Calculated properties

With PBEsol, we obtain for SrCdO2 [P4/mmm] a cell volume per atom of 16 Å³/atom.

Calculations on AsBiLu2O8 [C2] (-1.2% (001) biaxial strain) with r²SCAN yield a frequency of the lowest Γ-point optical mode (negative values denote imaginary frequencies) of 82.64 cm⁻¹, an average high-frequency dielectric constant of 4.603 and a zero-frequency electronic refractive index (directional average) of 2.146.